Calculated properties

With HSE06 at r²SCAN's lattice, we obtain for a Zn–Si defect pair (Zn_Ga–Si_Ga) in beta-Ga2O3 (charge +1, at a 4-fold site of Ga, C1 symmetry, local vibrational mode: the 2nd highest of 4, mainly a stretch of O-Si) (remark: its lab check passed, but had no case like this) an ω_harm of 884 cm^-1.
With PBEsol on r²SCAN geometries, we obtain for Sb at the Al position in cubic Al3Sc (space group Pm-3m) (element-rich limits at μ_i = μ_i(pure element) or where a vacancy formation energy reaches zero, other compounds neglected) (remark: not checked against measurements) a solution energy of Sb under Al-rich conditions, relative to bulk Sb of 0.72 eV and a solution energy of Sb under Sc-rich conditions, relative to bulk Sb of 0.08 eV.